Calculated properties

- Zr3I2Br4 (#156): r2SCAN+rVV10 shifted to the HSE06 gap refractive index n (λ → ∞) 3.08, high-frequency dielectric constant 9.50, n at 589 nm 4.14, optical anisotropy Δn in the long-wavelength limit 0.957, birefringence at 589 nm 2.346, direct-transition absorption onset at α = 1 × 10⁴ cm⁻¹ 1.61 eV
- francium zinc gallium fluoride (FrZnGaF6) (#74): r2SCAN shifted to the HSE06 gap refractive index n (λ → ∞) 1.50, high-frequency dielectric constant 2.25, n at 589 nm 1.51, optical anisotropy Δn in the long-wavelength limit 0.005, birefringence at 589 nm 0.005, ν_d 93